We ran r2SCAN meta-GGA on Sr$_2$Cr$_3$O$_5$ in Cmmm and found that its net moment is 1.2 μB per atom.
We ran DFT (PBEsol) on ZrNi2Si2 in I4/mmm and found that its density of states within about 0.2 eV of the Fermi level is 0.591 states/eV per atom.
We ran DFT (PBEsol) on ordered ZnSe$_{0.25}$S$_{0.25}$Te$_{0.5}$ in Aem2 and found that its energy relative to the I-4 order is 0.982 meV/atom.
When Ga$_3$AlTeSe$_3$ in P3m1 (at 3 GPa) is calculated with HSE06+D3, the volume is 24 Å³ per atom.
We ran MS1 on Mo$_4$GaTe$_4$Se$_4$ in F$\bar{4}$3m and found that its density of states within about 0.4 eV of the Fermi level is 0.547 states/eV per atom, its spin polarisation near the Fermi level is -17.31 % and its largest spin moment on one atom is 0.210 μB.
When silicon diselenide in P$\bar{3}$m1 is calculated with mBEEF, the reflectance at 589 nm is 28.17 %, the refractive index at 589 nm is 3.256, the extinction coefficient at 589 nm is 0.140, the refractive index at 193 nm is 2.648 and the extinction coefficient at 193 nm is 2.700.
When Hf3ZrSe3Te5 in P3m1 (at 4 GPa) is calculated with HSE06+D3(BJ), the volume is 24 Å³ per atom.
When IrAlO4 in Pmmn is calculated with vdW-DF, the calculated band gap is 0.0 eV.
When Ag$_2$MnCl$_4$ in I$\bar{4}$ is calculated with r2SCAN meta-GGA, the net moment is 0.7 μB per atom.
We ran r2SCAN meta-GGA on PbSi4O9 in P-6c2 and found that its elastic Debye temperature is 536.6 K.
We ran mBEEF on LuAgS$_2$ in I4$_1$md and found that its mean electron mass is 0.30 electron masses.
We ran r2SCAN meta-GGA on Ga$_2$InAs$_2$Sb in P3m1 and found that its volume is 27 Å³ per atom.
We ran r2SCAN meta-GGA on Pd$_2$Ge in P4/nmm (+1.2% biaxial strain in the (001) plane) and found that its lattice constant a is 3.854 Å, its lattice constant c is 6.355 Å, its density is 10.05 g/cm³, its mean distance to the nearest neighbour is 2.443 Å, its shortest distance from Pd to its first shell of neighbours is 2.401 Å and its longest distance from Pd to its first shell of neighbours is 3.014 Å. Experimentally, unstrained Pd2Ge (Fe2P type, P-62m) has a density of 10.69 g/cm³ (X-ray density).
We ran r2SCAN meta-GGA on Ga$_2$GeTe in Fdd2 (I-4 order) and found that its energy relative to the I-42d order is 0.000 meV/atom.
When Sn$_4$Te$_3$SeH$_4$I$_4$ in R3m is calculated with PBE0, the calculated band gap is 1.3 eV.
When MnCoNbSi2 in I-4m2 (on the lattice of MnCoZrSi2) is calculated with DFT (PBEsol), the density of states within about 0.2 eV of the Fermi level is 1.003 states/eV per atom, the spin polarisation near the Fermi level is -47.11 %, the largest spin moment on one atom is 1.403 μB, the magnetocrystalline anisotropy (positive for an easy axis) is -0.018 meV/atom, the magnetocrystalline anisotropy per volume (positive for an easy axis) is -0.215 MJ/m³ and the orbital moment of the most magnetic element is 0.021 μB.
When TiV$_2$SSe$_5$ in P3m1 is calculated with r²SCAN+rVV10, the density of states within about 0.2 eV of the Fermi level is 0.439 states/eV per atom, the spin polarisation near the Fermi level is 71.38 % and the largest spin moment on one atom is 1.338 μB.
We ran r2SCAN meta-GGA on Hf$_2$Ni$_2$Au in P4/mbm (-1% biaxial strain in the (100) plane) and found that its lattice constant c is 3.234 Å, its density is 14.24 g/cm³, its mean distance to the nearest neighbour is 2.556 Å, its shortest distance from Au to its first shell of neighbours is 2.730 Å, its longest distance from Au to its first shell of neighbours is 3.234 Å and its strain normal to the (100) plane is 0.880 %.
When In$_2$BiSb in P2$_1$/m (-0.75% biaxial strain in the (100) plane) is calculated with MS-PBEl (remark: doubtful), the density of states within about 0.2 eV of the Fermi level is 0.268 states/eV per atom.
We ran PBEsol+SOC on Pd$_2$Al in I4/mcm and found that its density of states within about 0.2 eV of the Fermi level is 0.368 states/eV per atom.
When Al$_2$HfVN$_4$ in R3m (on the lattice of Cr2HfVN4) is calculated with r2SCAN meta-GGA, the density of states within about 0.2 eV of the Fermi level is 0.228 states/eV per atom.
When ordered Zr$_{0.5}$Ti$_{0.5}$Si$_2$ in P$\bar{1}$ (+1.5% shear strain between [100] and [010]) is calculated with N12-SX, the density of states within about 0.4 eV of the Fermi level is 0.211 states/eV per atom.
We ran r2SCAN meta-GGA on Ga2Al2NAs3 in P-4m2 (+2.25% biaxial strain in the (001) plane) and found that its onset of strong absorption (10 per μm) is 1.808 eV, its reflectance at 589 nm is 30.66 %, its refractive index at 589 nm is 3.316, its extinction coefficient at 589 nm is 0.708, its refractive index at 193 nm is 1.696 and its extinction coefficient at 193 nm is 2.808.
We ran DFT (PBE) on V3CoAl2B in Fd-3m and found that its lattice constant a is 11.12 Å.